DFT results

According to transition-state theory on r2SCAN+rVV10, the reaction SiMe3(NMe2) → SiMe3* + NMe2* (opening one of the surface's Si-N bonds; SiMe3(NMe2) = (dimethylamino)trimethylsilane) on amorphous Si$_{3}$N$_{4}$ surface with 4.3 F atoms and 4.3 NH groups per nm² (1.16 nm² supercell, gas pressure 10 Pa) (remark: this method missed its lab check on sticking probabilities; its edge-sharing tetrahedra may be unusually reactive; one patch of a glass that a learned potential made; the saddle covers only part of the step; the slab has a lower form; with estimated vibrations) has an Arrhenius activation energy referenced to the adsorbed state at 250 °C of 1.03 eV, a log10 of the pre-exponential factor for the reaction from the adsorbed state in s⁻¹ at 250 °C of 10.6, a decadic logarithm of the rate coefficient in s⁻¹ for reaction out of the adsorbed state at 250 °C of 0.6, a common logarithm of the rate coefficient for the reverse process (per second) at 250 °C of 2.8 and a log10 of the one-way (forward) rate per site in s⁻¹ at 250 °C, with no reverse reaction of -6.9. At the transition-state theory on optB88-vdW//r2SCAN+rVV10 level, the reaction O-[C5H13O2Si]* + RuCp2 → O-Ru(C5H5)* + [C5H13O2Si]C5H5 (RuCp2 = bis(cyclopentadienyl)ruthenium) at a full inhibitor layer of trimethoxy(propyl)silane (bound by Si(nPr)(OMe)3 + H* → SiC5H13O2* + CH4O; 2.8 per nm²) on amorphous SiO$_{2}$ with 4.1 OH per 100 Å² of surface (1.45 nm² supercell, gas pressure 10 Pa) (remark: not checked against measurements; from a constrained structure, not a true saddle; one patch of a glass that a learned potential made; the slab has a lower form; with estimated vibrations) shows an Arrhenius activation energy referenced to the adsorbed state at 250 °C of 5.16 eV, a decadic logarithm of the rate coefficient in s⁻¹ for reaction out of the adsorbed state at 250 °C of -38.2 and a log10 of the reactive uptake coefficient at 250 °C of -48.9. According to transition-state theory on optB88-vdW//r2SCAN+rVV10, the reaction [C6H5N]H* + AlMe3 → [C6H5N]AlMe2* + CH4 (AlMe3 = trimethylaluminium) at a full inhibitor layer of aniline (bound by aniline + OH* → C6H6N* + H2O; 4.5 per nm²), less one molecule per cell, on amorphous Al$_{2}$O$_{3}$ with 7.2 OH per 100 Å² of surface (1.11 nm² supercell, gas pressure 10 Pa) (remark: not checked against measurements; one patch of a glass that a learned potential made; the slab has a lower form; with estimated vibrations) has an Arrhenius activation energy referenced to the adsorbed state at 250 °C of 0.90 eV, a decadic logarithm of the rate coefficient in s⁻¹ for reaction out of the adsorbed state at 250 °C of 0.5, a common logarithm of the rate coefficient for the reverse process (per second) at 250 °C of -0.2 and a log10 of the reactive uptake coefficient at 250 °C of -6.0. According to transition-state theory on rev-vdW-DF2//r2SCAN+rVV10, the reaction C6H11O* + H2O → C6H12O + OH* at a full inhibitor layer of 3-hexyne (bound by hexyne + H* → C6H11*; 2.7 per nm²) on amorphous TiO2 with 4.1 OH per nm² (1.46 nm² cell, gas at 10 Pa) (remark: r2SCAN+rVV10 missed its lab check on layers' densities and losses; one patch of a glass that a learned potential made) has an Arrhenius activation energy referenced to the adsorbed state at 250 °C of 0.81 eV, a decadic logarithm of the rate coefficient in s⁻¹ for reaction out of the adsorbed state at 250 °C of 4.4, a common logarithm of the rate coefficient for the reverse process (per second) at 250 °C of 10.8 and a log10 of the reactive uptake coefficient at 250 °C of -5.8.